amorphous InGaZnO4 quenched at 3 K/ps, H atom (neighbours Zn at 1.67 Å (which has 4 O), Zn at 1.71 Å (3 O); nearest O at 2.26 and 2.35 Å) with the most spin in its sphere at interstitial H (charge 0; as H on metal; nearest metals Zn at 1.7 Å, Zn at 1.7 Å, Ga at 2.8 Å, In at 3.1 Å and In at 3.2 Å) by HSE06 on r2SCAN geometries (remark: a learned potential made the glass; the structure isn't a minimum in HSE06; this form is never the stable one in HSE06) -> net s spin on the atom (in its PAW sphere) 0.200 electrons